When an isolated 0.59 nm thick (101) slab of MoSi2 in I4/mmm (6-atomic-layer slab, Si-terminated on both sides, unrelaxed spacing of 0.99 Å to the subsurface Mo layer, ordered N adlayer of 7.4 atoms/nm² on the top surface) is calculated with RPBE on rescaled r²SCAN geometries (remark: not checked against measurements; partly reconstructed from the ideal cut), the E_ads per N atom (vs. ½ N2, negative = exothermic, ZPE excluded) is -0.24 eV.